First-principles data

Formula, Space group, System, Functional, EA [eV]
InKS2, No. 122, "(110)-oriented surface, 10.1 Å thick film", HSE06@PBE, 2.83